First-principles data

[r2SCAN] (10-11) Al6Zn8Cu3Ca2 surface in R-3m, No. 166: surface energy = 1.09 J/m2
[r2SCAN] MgGaAlO4 in P4122, (210) surface: surface energy = 1.56 J/m2
[r2SCAN] HgAl2SnP4 in I-4, (102) surface: surface energy = 0.82 J/m2
[r2SCAN] LiBaGaP2 in I-4m2, (001) surface: surface energy = 0.65 J/m2
[r2SCAN] orthorhombic ZnGeN2 in Pna21, (100) surface: surface energy = 1.83 J/m2
[r2SCAN] (100) beryllium molybdate surface in I-4, No. 82: surface energy = 0.34 J/m2
[r2SCAN] Mn3SnGe2 in P6/mmm, (30-31) surface: surface energy = 1.16 J/m2
[r²SCAN+rVV10] (103) NaZnMoO5H surface in Pnma, No. 62: surface energy = 0.65 J/m2